Simulation summary

Compound & Case & Theory & On-site force constant of O (softest direction) [eV/Å²] & On-site force constant of O (intermediate direction) [eV/Å²] & On-site force constant of O (stiffest direction) [eV/Å²] \\
\hline
m-ZrO$_2$ & threefold-coordinated O site & PBEsol & 4.2 & 12.8 & 23.3 \\